{"formula": "Ba2IrNiZn6", "sg": "R-3m", "case": "(11-20) surface, 13.2 Å film", "xc": "r2SCAN", "surface energy γ [J m-2]": 0.97}